Compound & System & Method & Remark & Mean Born dynamical charge of oxygen in the a direction [e] & Average Born dynamical charge of O along b [e] & Mean O Born charge Z* parallel to the c axis [e] \\
\hline
perovskite BaTiO3 with 3 Nd for Ba and 3 Al for Ti in 8 formula units & one quasi-random cell, stress-free, space group P1, pseudocubic axes a ≤ b ≤ c & PBEsol on r²SCAN+rVV10 geometries & not checked against measurements & -2.87 & -2.95 & -2.93 \\
(Al_Mg)_2(V_Mg)_1 in rock-salt MgO, 16-f.u. cell & lowest-energy config. found, stress = 0, SG I4/mmm, pseudocubic a ≤ b ≤ c & PBEsol on r²SCAN+rVV10 geometries & not checked against measurements & -1.96 & -1.94 & -1.94 \\
Ba$_5$Zr$_4$O$_{13}$ (Ruddlesden-Popper) & stress-free, space group Ccce, the ideal Ruddlesden-Popper cell's axes a ≤ b & PBEsol on r²SCAN+rVV10 geometries & not checked against measurements; its symmetry isn't settled & -2.88 & -2.88 & -2.88 \\
perovskite BaTiO3 with 2 Nd for Ba and 2 Al for Ti in 8 formula units & one quasi-random cell, stress-free, space group Cm, pseudocubic axes a ≤ b ≤ c & PBEsol on r²SCAN+rVV10 geometries & not checked against measurements & -3.04 & -2.96 & -2.96 \\